First-principles data

Calculations on the $\mathrm{H_{i}}$ defect in orthorhombic Be$_{13}$C$_5$N$_2$ [Pnma, orthorhombic] with r2SCAN, against HSE06's band edges yield a depth of the donor charge transition level from the CBM of 0.64 eV, an energy separation between the deepest defect level and the nearest band edge of 0.64 eV, an acceptor ionization energy of 1.57 eV and a formation energy of H_i⁺ at the VBM of 1.08 eV.

With r2SCAN, against HSE06's band edges, we obtain for the $\mathrm{F_{i}}$ defect in monoclinic CoGaAl$_2$O$_6$ [Pc, monoclinic] a depth of the donor charge transition level from the CBM of 1.70 eV, an acceptor ionization energy of 2.26 eV and an energy separation between the deepest defect level and the nearest band edge of 1.70 eV.

With r2SCAN, against HSE06's band edges, we obtain for the $\mathrm{Pt_{Zn}}$ defect in triclinic Zn$_2$PtO$_4$ [P1, triclinic] a depth of the donor charge transition level from the CBM of 0.57 eV and an energy separation between the deepest defect level and the nearest band edge of 1.09 eV.

With r2SCAN, against HSE06's band edges, we obtain for the $\mathrm{H_{i}}$ defect in LN-type zinc metatitanate a depth of the donor charge transition level from the CBM of 0.78 eV, an acceptor ionization energy of 3.98 eV, an energy separation between the deepest defect level and the nearest band edge of 0.78 eV and a defect formation energy of the +1 hydrogen interstitial at the valence band edge with respect to gaseous H$_2$ of -1.79 eV.

With r2SCAN+rVV10, against HSE06's band edges, we obtain for the $\mathrm{H_{i}}$ defect in rhombohedral BeZnGaAlSbAsTe$_2$ [R3m, rhombohedral] a depth of the donor charge transition level from the CBM of 1.34 eV, an acceptor ionization energy of 0.08 eV, an energy separation between the deepest defect level and the nearest band edge of 0.08 eV and a formation energy of H_i⁺ at the VBM of 1.65 eV.

Calculations on the $\mathrm{Be_{Al}}$ defect in orthorhombic YAl$_{15}$N$_{16}$ [Pmm2, orthorhombic] with r2SCAN, against HSE06's band edges yield a depth of the donor charge transition level from the CBM of 2.32 eV, an acceptor ionization energy of 1.58 eV and an energy separation between the deepest defect level and the nearest band edge of 1.58 eV.

Calculations on the $\mathrm{H_{i}}$ defect in orthorhombic Na$_2$SiO$_3$ (disodium metasilicate) [Cmc2$_1$, orthorhombic] with r2SCAN, against HSE06's band edges yield a depth of the donor charge transition level from the CBM of 1.62 eV, an acceptor ionization energy of 4.13 eV, an energy separation between the deepest defect level and the nearest band edge of 1.62 eV and a defect formation energy of the +1 hydrogen interstitial at the valence band edge with respect to gaseous H$_2$ of -1.45 eV.

Calculations on the $\mathrm{Na_{i}}$ defect in hexagonal BaGa$_{12}$O$_{19}$ (barium hexagallate) [P6$_3$mc, hexagonal] with a hydrogen-like model (on r2SCAN's band mass) (remark: a hydrogen-like estimate) yield a depth of the donor charge transition level from the CBM of 0.02 eV and an energy separation between the deepest defect level and the nearest band edge of 0.02 eV.

With r2SCAN+rVV10, against HSE06's band edges, we obtain for the $\mathrm{Ca_{Sb}}$ defect in triclinic PtSnSbS$_4$Cl$_3$ [P-1, triclinic] a depth of the donor charge transition level from the CBM of 1.95 eV, an acceptor ionization energy of 0.23 eV and an energy separation between the deepest defect level and the nearest band edge of 0.23 eV.

Calculations on interstitial H in wurtzite InN [P63mc] with a hydrogen-like model (on r2SCAN's band mass) (remark: a hydrogen-like estimate) yield a depth of the donor charge transition level from the CBM of 0.00 eV and an energy separation between the deepest defect level and the nearest band edge of 0.00 eV.

With r2SCAN+rVV10, against HSE06's band edges, we obtain for the $\mathrm{H_{i}}$ defect in orthorhombic Zn$_3$BeTe$_4$ [Pmn2$_1$, orthorhombic] a depth of the donor charge transition level from the CBM of 1.86 eV, an acceptor ionization energy of 0.76 eV, an energy separation between the deepest defect level and the nearest band edge of 0.76 eV and a formation energy of H_i⁺ at the VBM of 1.40 eV.